crystal  symmetry  case  theory  result
Rb2NiBr6  P21/m  -  r²SCAN+rVV10  average volume per atom 34.0 Å3/atom
Li3CuZn2In2  I-4m2  -  DFT-r2SCAN  enthalpy of formation -0.17 eV atom⁻¹
magnesium chromium fluoride (Mg2CrF6)  P2/m  -  r²SCAN+U  enthalpy of formation -3.39 eV atom⁻¹
Mg2TeSe  I-42d  -  DFT-PBE  magnetization M 0.00 μB/atom
thallium platinum iodide (Tl2PtI6)  P4/mnc  -  r²SCAN+rVV10  calculated density 7.02 g/cc; crystal binding energy relative to isolated atoms 2.62 eV atom⁻¹
gadolinium actinium oxide (GdAcO3)  Pnma  -  DFT-r2SCAN  magnetization M 0.00 μB/atom
CaSi2O2(OH)6  P1  -  r²SCAN+rVV10  enthalpy of formation -2.02 eV atom⁻¹
Ti5As6  P-31m  compare: mixture  BEEF-vdW  DFT formation energy E_form (BEEF-vdW) -0.731 eV atom⁻¹; BEEF-vdW ensemble spread in E_form 0.143 eV atom⁻¹; ensemble uncertainty of the reaction energy for formation from the competing phases 43 meV atom⁻¹; fraction of ensemble samples in which its formation from the competing phases is energetically favourable 12 %
Li10N3Br  P-6m2  -  the RPA on formation and cohesion (on PBEsol's orbitals)  E_coh (RPA) 2.78 eV atom⁻¹; ACFDT-RPA formation energy -0.63 eV atom⁻¹
Ta3NbB4S2  P3m1  -  r²SCAN+rVV10  average volume per atom 13.7 Å3/atom
sodium magnesium silicide (Na2MgSi)  P63/mmc  -  DFT-r2SCAN  average volume per atom 23.4 Å3/atom
nickel niobium selenide (NiNb3Se6)  P6322  -  DFT-PBE  calculated band-gap energy 0.00 eV